Computed values

HSE06 run on chromium(III) fluoride in R-3c, 1s core orbital of fluorine finished: binding energy from the valence band top = 680.94 eV